Computed values

SnSi5N8 (Pm), +2.25% shear deformation between [010] and [001] by GFN1-xTB (tight binding) (remark: doubtful) → electron effective mass m* 1.20 m₀
RuSb4 (C222_1) by SevenNet-l3i5 (machine-learned potential) → bulk modulus B_0 80 GPa
pyrite-type GeN2 (Pa-3), -1% biaxial strain in the (001) plane by HSEsol → theoretical E_gap 3.9 eV
V3WTi2C6 (C2/m) by SevenNet-0 (machine-learned potential) → bulk modulus B_0 284 GPa
Ca3Au2Hg2Sb4 (P-3m1) by r2SCAN → V/N 27 Å3/atom
NaCoRhF6 (P312) by PET-OMat-S (machine-learned potential) → V/N 14 Å3/atom
Na6Fe2O5 (Cm) by MACE-MPA-0 (machine-learned potential) → lowest optical phonon frequency at Γ (imaginary shown as negative) -54.65 cm⁻¹
AuHgF5 (C2/m) by SevenNet-0 (machine-learned potential) → E_form -1.1 eV/atom